First-principles data

formula; symmetry; case; functional; formation energy [eV/atom]; expt.
HORb; Pnma; -; r2SCAN; -1.41; HORb (P21/m): formation enthalpy -101.3 kcal/mol (298 K)
Ni2Si2Ti; I4/mmm; -; r2SCAN; -0.65; -
smithsonite (CO3Zn); R-3c; -; r2SCAN; -1.57; formation enthalpy -812.78 kJ/mol (298.15 K)
MoNaO4Rb; I-4; -; r2SCAN; -2.21; -
IrSbZr; F-43m; -; r2SCAN+D4; -1.10; -
BaCaPt; F-43m; -; PBE; -0.61; -
CeNiSn; Pnma; -; r2SCAN; -0.62; -
LaIrCu4; Cmmm; -; r2SCAN; -0.30; -
HfOS; P213; -; r2SCAN+rVV10; -2.85; -
AgBaPdSr; Pmmn; -; r2SCAN; -0.43; -
Ir2KSi2; I4/mmm; -; r2SCAN; -0.56; -
BLiO24Si11; P1; -; PBEsol; -2.77; -
NaNi4Th4; Pmmn; no spin; r2SCAN+rVV10; -0.28; -
B2PrPt6; R-3m; -; r2SCAN; -0.72; -
F6Rb2Zr; P-3m1; -; r2SCAN; -3.68; -
InPdPt; C2/m; -; r2SCAN; -0.52; -